Computed values

| formula | space group | case | functional | remark | result |
|---|---|---|---|---|---|
| a 4-layer stack of WS2 in AbA BcB CbC BaB stacking | - | sites lettered from the bottom, anions in capitals | rev-vdW-DF2 | not checked against measurements; this method probably binds layers somewhat too strongly | interlayer binding energy (per interface) 22.61 meV/Å² |
| amorphous In-Ga-Zn oxide (In:Ga:Zn = 5:1:3) | - | In atom (bonded to 6 O; 2.50 Å from the defect) at interstitial H (charge +1; as a hydroxyl; nearest metals Zn at 2.4 Å, Ga at 2.4 Å, In at 2.4 Å, In at 2.5 Å and Zn at 2.6 Å) | HSE06 on r2SCAN geometries | such values missed their lab check, which had only other elements; a learned potential made the glass | quadrupole coupling C_Q of ¹¹⁵In 140 MHz |
| Mn-atom interstitial in amorphous SiCN:H film material with hydrogen concentration of 39 at.% | - | E$_{F}$ = E$_{g}$/2 above the VBM | r2SCAN+rVV10 on r2SCAN geometries | not checked against measurements; the glass is a bond-switching model; no lower charge was tried | most stable charge state 0.00 e |
| ferroelectric orthorhombic HfO$_{2}$ | - | (Ta$_{Hf}$ + Sr$_{Hf}$) complex, charge -2, spin 1/2, about C1 symmetry, nucleus: Hf with 7 O at 2.03 to 2.25 Å, 3.37 Å from the atom with the most spin | r2SCAN on HSE06 geometries | the electron may be partly the host's own | net spin on the atom (in its Voronoi cell) 0.010 electrons |
| bare tetragonal W2N(001), of the β-Mo2N type | - | ordered monolayer of the phosphonic acid C18H39O3P (R-PO(OH)2 → RPO3H* + ½ H2, R = octadecyl), 3.64 molecules per nm², 2 per cell | optB88-vdW on rev-vdW-DF2 geometries | this kind of calculation missed its lab check; such changes were mostly too negative; noisy by about 0.05 eV | change in work function on coating -1.92 eV |
| monoclinic ZrO2 | P21/c | Al on Zr's site next to Y on Zr's site, charge -1, spin 1/2, about C1 symmetry, nucleus: Zr with 7 O at 2.08 to 2.22 Å, 3.2 Å from the atom with the most spin | r2SCAN on HSE06 geometries | this charge is never the stable one; the isotropic part lacks core polarization; in a test radical the isotropic part was over 25% off the all-electron value | axial ⁹¹Zr hyperfine coupling b (A∥ = a + 2b) 0.25 MHz |
| a-In-Ga-O (cation ratio In:Ga = 1:5) | - | Ga atom (neighbours O at 1.82, 1.86 and 2.01 Å; H at 1.52 Å; nearest metal Ga at 2.97 Å; 1.52 Å from the defect) at interstitial H (charge -1; as H on metal; nearest metals Ga at 1.5 Å, Ga at 2.2 Å, Ga at 2.6 Å, Ga at 3.2 Å and Ga at 3.3 Å) | LAK ΔSCF on r2SCAN geometries | not checked against measurements; a learned potential made the glass; usually not the lowest form at this charge; without the cell's charged background, about 0.2 eV higher per unit of positive charge | core-level Ga 2p binding-energy shift (relative to its element's mean in the defect-free film) -0.55 eV |
| Al(CH$_{3}$)$_{2}$Cl* fragmentation step giving Al(CH$_{3}$)Cl* + CH$_{3}$* on an Rh(100) slab | - | - | RPBE//rev-vdW-DF2 | this method puts whole depositions too far uphill | reaction energy (each species adsorbed separately) -0.44 eV |
| In_1 on W(211) | - | - | r2SCAN+rVV10 | this method missed its lab check on barriers; the slab's magnetism may be an artefact | hopping diffusion barrier in the easiest direction 0.269 eV; hopping diffusion barrier in the second easiest direction 1.260 eV |
| polar orthorhombic Hf$_{0.25}$Zr$_{0.75}$O$_{2}$ (space group 29) with cation-site Mg at 3.12% and compensating O vacancies on 1.56% of the O sublattice | - | zero pressure, one Zr$_{24}$Hf$_{7}$MgO$_{63}$ SQS | r²SCAN | not checked against measurements | lattice constant a 5.269 Å; lattice constant b 5.060 Å; lattice constant c 5.099 Å |
| BN | F-43m | interstitial H, net spin 1 μB at charge 0 and 0 μB at charge -1, in a metastable form at charge -1 | r²SCAN | - | mass-weighted displacement ΔQ between the charge states (0/-1) 0.85 amu^½ Å; largest displacement of an atom between the charge states (0/-1) 0.15 Å |
| a-Al$_{2}$O$_{3}$ (7.2 F/nm²) | - | C atom (bonded to 2 H, C and Ga, and to Al of the surface) of intact adsorbed GaEt3, at a coverage of 0.90/nm² | HSE06 ΔSCF on r2SCAN+rVV10 geometries | its lab check passed, but had no case like this; one small patch, and a learned potential made the glass; the surface is metastable, as it has a lower form; a bond of the surface opens | core-level C 1s binding energy (from the vacuum level of the adsorbate-free surface, calibrated to one measured line) 290.71 eV |
| a-Ga-Zn-O (cation ratio Ga:Zn = 1:1) | - | O atom (neighbours Zn at 1.84 Å (which has 4 O), Zn at 1.85 Å (4 O), Zn at 1.94 Å (4 O)), non-defective cell, melt-quench realization 1, spectrum broadened by 1 eV, photon energies calibrated using the experimental ZnO peak | r2SCAN with a full core hole | such values missed their lab check; a learned potential made the glass | onset of the O K-edge absorption (where the cross-section reaches 0.25 Mb) 531.82 eV; centroid of the O K-edge absorption (over 528 to 548 eV) 538.58 eV; peak energy of the O K-edge absorption (1st of 4 peaks) 535.0 eV; peak energy of the O K-edge absorption (2nd of 4 peaks) 537.3 eV; peak energy of the O K-edge absorption (3rd of 4 peaks) 542.1 eV; peak energy of the O K-edge absorption (4th of 4 peaks) 545.1 eV |
| short-circuited Mo(110)/Pca2_1-Hf$_{0.5}$Zr$_{0.5}$O$_{2}$(001)/Mo(110) heterostructure | - | 8 cation planes thick, ordered alloy, bcc Mo strained to the oxide's in-plane lattice, abrupt single-domain model, P relative to fluorite (cubic), top Mo electrode with its interface plane replaced by Al, P toward the top interface | LDA on r2SCAN+rVV10 geometries | not checked against measurements | shift of the top interface's electron barrier from the unmodified interface's -0.82 eV |
| clean Ru(0001) | - | one impact of a neutral 5 eV Cl atom, normally incident, aimed 0.77 Å from a top-layer Ru atom and 1.30 Å from one 2.0 Å deep, substrate temperature 0 K, depths relative to the highest substrate atom, negative above it | r2SCAN molecular dynamics | the total energy wasn't well conserved; one trajectory, not a mean | kinetic energy of the projectile (at 1.3 fs) 6.88 eV; kinetic energy of the projectile (at 11.3 fs) 7.95 eV; kinetic energy of the projectile (at 20.7 fs) 8.35 eV; kinetic energy of the projectile (at 31.6 fs) 2.26 eV; kinetic energy of the projectile (at 33.6 fs) 1.77 eV; kinetic energy of the projectile (at 48.2 fs) 4.24 eV |
| a single Y adatom on Pt(100) | - | - | transition-state theory on PBEsol with r2SCAN+rVV10's prefactor | the same calculation in r2SCAN+rVV10 missed its lab check on barriers | rate per path of hopping in the easiest direction (25 °C) 0.0029 s⁻¹; rate per path of hopping in the easiest direction (100 °C) 2.9 s⁻¹; rate per path of hopping in the easiest direction (250 °C) 7700 s⁻¹; rate per path of hopping in the easiest direction (400 °C) 610000 s⁻¹ |
| amorphous Nb2O5 | - | reaction Nb-O + NH3 → Nb-NH2 + H-O of one molecule with one Nb-O bond, at one 3.39 Å bond picked for a low transition state, with the attacked Nb bonded to 5 O, and the leaving O to 2 Nb at angles of 113° and 134° to the bond, in the product | r2SCAN+rVV10 | a learned potential made the glass; other bonds change too; the attacked bond doesn't fully break | distance from the attacked Nb to the leaving O 3.37 Å; distance from the attacked Nb to the molecule's N 2.20 Å; distance from the molecule's N to the transferred H 2.64 Å; distance from the leaving O to the transferred H 0.98 Å |
| clean Ir(111) | - | ordered monolayer of the amine C6H7N (R-NH2 → RNH2*, R = phenyl) | optB88-vdW on rev-vdW-DF2 geometries | this kind of calculation missed its lab check; at one density or more, not every molecule is bonded to the surface | packing density with the lowest energy per molecule (out of 3.93, 4.49 and 5.24) 3.93 molecules/nm² |
| a-In-Zn-O (cation ratio In:Zn = 1:5) | - | Zn atom (bonded to 4 O; 3.29 Å from the defect) at an O vacancy (charge +2; the missing O was bonded to 4 Zn; nearest metals Zn at 1.7 Å, Zn at 2.4 Å, Zn at 2.7 Å, Zn at 2.9 Å and In at 3.1 Å) | LAK on r2SCAN geometries | such values missed their lab check; a learned potential made the glass; includes a lasting rearrangement of the glass | quadrupole coupling C_Q of ⁶⁷Zn 21.0 MHz |
| amorphous GeS2 | - | reaction Ge-S + NH3 → Ge-NH2 + H-S of one molecule with one Ge-S bond, at one 2.14 Å bond picked for a low transition state, with the attacked Ge bonded to 3 S, and the leaving S to 2 Ge at an angle of 100° to the bond | r2SCAN+rVV10 | a learned potential made the glass | zero-point correction to the energy of the molecule beside the bond before it reacts (relative to the free gas and the empty glass) 0.12 eV |
| clean Cu$_{2}$O(111) surface | - | reaction Cu* + HCl(g) + PMe3(g) → Cu vacancy holding 1 H + CuCl(PMe3)(g) at a top Cu atom (originally bonded to 1 O), surface unit cell of 1.24 nm² | RPBE//r2SCAN+rVV10 | not checked against measurements; its electronic state is in doubt | overall reaction energy per atom removed -1.40 eV |
| thermal atomic layer deposition of MoSi$_{2}$ from MoF$_{6}$ followed by SiH$_{3}$Cl on the Mo/Si-terminated (110) surface of tetragonal MoSi$_{2}$ | - | doses: 10 Pa for 2 s then 100 Pa for 10 s, with 5 s purges | a mean-field microkinetic model on optB88-vdW//rev-vdW-DF2 (worse than guessing on published processes) | this model missed its lab check; some by-products' volatility is assumed; saturation is unsure, as dense layers rebuild the surface; self-limited growth; the amount may depend on the film's assumed reach | net Mo growth per cycle (400 °C) 9.8 atoms/nm²; net Si growth per cycle (400 °C) 20 atoms/nm² |
| hafnium zirconium oxide (HfZrO$_{4}$) | Pc, #7 | N$_{O}$ center, O site, 2 Hf + 2 Zr neighbours at a mean 2.19 Å, net moment 0 μB at charge +7 and 1 μB at charge +6, metastable form at charge +6 | r2SCAN + one-dimensional multiphonon theory with HSE06 coupling | it has rearranged away from the named sites; one charge is never the lowest (negative U); an unsure charge correction; a lower structure may be missing; from an extrapolated curve; near or past the s-wave limit, so it only shows fast capture; such values missed their lab check badly, and real capture can be far faster | direct multiphonon capture cross-section at 300 K (electron capture at charge +7) 3.6e-14 cm² |
| BP (F-43m) with 3.12% of the P atoms replaced by Ge (1.3×10²¹ cm⁻³) | - | periodic dopants in the neutral charge state, lattice vectors of the r2SCAN-relaxed undoped host, spin-orbit effects omitted | LAK on r2SCAN geometries | not checked against measurements | Fermi level below the valence band edge 0.328 eV; Fermi level below the conduction band edge 1.966 eV |
| reaction SiH3N(CH3)2* → N(CH3)2* + SiH3* on Si-terminated NbSi2(10-12) precovered with 3.9 N(CH3)2 per nm² | - | 1.53 nm² surface supercell | rev-vdW-DF2 | this method missed its lab check on clean surfaces' barriers; an adsorbed state may be short-lived; the layer rearranges into a higher form than its reference, and a lower one may exist; the barrier may be far too high, as the top wasn't joined to the reactant; a lower path, on which other bonds change too, may exist; no saddle, as the path falls straight to the products | energy of the proposed path's top above the adsorbed reactant 1.16 eV |
| tantalum carbide (TaC) | Fm$\bar{3}$m, #225 | La diffusion via vacancies, on the Ta sublattice, in a pair with one Ta vacancy | r²SCAN | - | Bader charge of La (at the transition state) 1.50 e; magnetic moment of La (at the transition state) 0 μB; relaxation volume (at the transition state) 20.3 Å³; shortest La-C distance (at the transition state) 2.34 Å |
| diamond-cubic Ge | - | Mn$_{Ge}$ center, at the measured lattice, charge -2, spin 5/2, about Td symmetry, nucleus: Mn with 4 Ge at 2.45 to 2.46 Å, part of the defect and with the most spin | DD-PBE0 on HSE06 geometries | not checked against measurements | quadrupole coupling eQVzz/h of ⁵⁵Mn 0.00 MHz |
| low-cristobalite SiO$_{2}$(101) carrying 4.9 single (Q³) SiOH groups per 100 Å² | - | reaction O-ZnMe* + NH3 → O-Zn(NH2)* + CH4 (co-reactant's ligand exchange; following O-H* + ZnMe2 → O-ZnMe* + CH4; the grafted Zn is bonded to one O of the surface), 1.63 nm² surface cell | r2SCAN+rVV10 | - | length of the new Zn-N bond in the product 1.83 Å; length of the new H-O bond in the product 0.97 Å |
| tungsten carbide (WC) | P$\bar{6}$m2, #187 | dissolved Ir, chemical potentials bounded by the elemental phases or spontaneous vacancy formation, competing compounds not considered | r²SCAN | this method missed its lab check; this route is in doubt | equilibrium activation energy of diffusion by C vacancies, from its most stable site (W-rich) 10.69 eV; equilibrium activation energy of diffusion by C vacancies, from its most stable site (C-rich) 12.07 eV |
| •N≡Ga3 center near the Si$_{3}$N$_{4}$ interface with polar GaN surfaces | - | 0.9 Å into the GaN from interface 2, the N face, (000-1), of GaN against Si3N4, total charge 0, reaction: N• + H2 → N-H + H | r2SCAN+rVV10 | one path at one site in one model; not checked against measurements | reaction energy from separated reactants to separated products 0.01 eV |
| solid Zr2(hmds)2(NMe2)4Cl2 | - | molecular crystal, SG C2/c, 2 f.u./primitive cell | rev-vdW-DF2 | - | density 1.352 g/cm³; lattice constant along the unique axis 10.307 Å |
| Ga vacancy with added H near the interface of Al$_{2}$O$_{3}$ on GaN(0001) | - | 3.4 Å from the Al$_{2}$O$_{3}$/Ga-face GaN(0001) interface (interface 1), on the GaN side | HISS | one site in one model; the same calculation in HSE06 missed its lab check | transition level above valence band of GaN (-1/-2) 2.35 eV |